We ran PBEsol on HSE06 geometries on a missing O atom (VO) in cubic Y2O3 [No. 206] (charge +1, spin 1/2, about C1 symmetry, nucleus: Y with 5 O at 2.21 to 2.31 Å, with the most spin) (remark: hardly checked against measurements for such a metal; the orbital term is left out, and may be large; the isotropic part lacks core polarization) and found that its ⁸⁹Y isotropic hyperfine coupling constant is -62.4 MHz and its ⁸⁹Y dipolar hyperfine coupling constant T (A∥ = A_iso + 2T) is -5.90 MHz.